Simulation summary

According to r2SCAN+D3(BJ)+SOC, 1T-vanadium(IV) selenide (-1.6% biaxial strain in the (0001) plane) has a density of states within about 0.2 eV of the Fermi level of 0.526 states/eV per atom, a largest spin moment on one atom of 1.291 μB and a largest orbital moment on one atom, in size of 0.026 μB.
At the r2SCAN level, AlRuNb (Cmcm) shows a density of states within about 0.2 eV of the Fermi level of 0.430 states/eV per atom, a Drude plasma energy (mean over directions) of 3.831 eV and a resistivity times mean free path, ρλ (mean over directions) of 16.27 10⁻¹⁶ Ω m².